Pm-3m LaPd3(110) on R-3m LaSb5O12(10-14) was studied in r2SCAN+rVV10, where its shortest interfacial contact distance equals 2.12 Å.

hexagonal vanadium diboride (101̄1)/tetragonal CuPN₂(100) was studied in r2SCAN+rVV10 (remark: this method failed a lab check: work of separation), where its separation work equals 1.83 J m⁻².

P63mc PbI2(0001) [4H polytype] on P6322 BaAl2O4(0001) was studied in r2SCAN+rVV10 with HSE06 band edges, where its hole barrier from PbI₂ into BaAl₂O₄ equals 0.274 eV and its electron barrier from BaAl₂O₄ into PbI₂ equals -3.16 eV.

Within r2SCAN+rVV10 with HSE06 band edges, the tetragonal Sm₂O₂Te(102)/cubic zinc sulfide (100) interface (remark: 4f levels left out) is found to have a hole barrier from Sm₂O₂Te into ZnS of 1.18 eV and an electron barrier from ZnS into Sm₂O₂Te of -0.201 eV.

monoclinic tantalum triselenide (001) on a cubic cadmium selenide (110) substrate was studied in r2SCAN+rVV10 with HSE06 band edges (remark: this method failed a lab check: a barrier's change between two metals on one substrate), where its n-type Schottky barrier equals 0.223 eV and its p-type Schottky barrier equals 1.17 eV.

Within r2SCAN+rVV10 with HSE06 band edges, the hexagonal zinc oxide (0001)A/orthorhombic calcium orthostannate (010) interface is found to have a hole barrier from ZnO into Ca₂SnO₄ of 0.262 eV and an electron barrier from Ca₂SnO₄ into ZnO of -1.69 eV.

Within a fit to the RPA's screening (on r2SCAN's bands), ScSe2 [C2/m] is found to have a range-separation parameter of 1.24 Å⁻¹.

Im-3m Li(110) on Fd-3m YPt2(110), fit 3 was studied in r2SCAN+rVV10, where its separation work equals 2.32 J m⁻², its shortest interfacial contact distance equals 2.47 Å and its work function of Li minus that of YPt₂ equals -1.22 eV.

Within r2SCAN+rVV10, MgBr2 on antimonene is found to have an interfacial binding energy (Eb) of 9.07 meV/Å^2, a d_int of 3.83 Å and a dipole-induced potential step at the interface of -0.123 eV.

amorphous BScO3 on 4H-SiC was studied in r2SCAN with hybrid band edges (remark: a learned potential made the glass; this method failed a lab check: barrier for electrons), where its electron barrier from 4H-SiC into BScO₃ equals 1.55 eV.

P2/c GdTaO4(010) on Fm-3m KCl(110) was studied in r2SCAN+rVV10, where its separation work equals 0.399 J m⁻², its shortest interfacial contact distance equals 2.57 Å and its interfacial dipole shift equals 1.40 eV.

Fm-3m Mg2Si(110) on R3m BaTiO3(11-20), fit 2 was studied in r2SCAN+rVV10, where its separation work equals 1.44 J m⁻², its shortest interfacial contact distance equals 1.77 Å and its interfacial dipole shift equals 0.496 eV.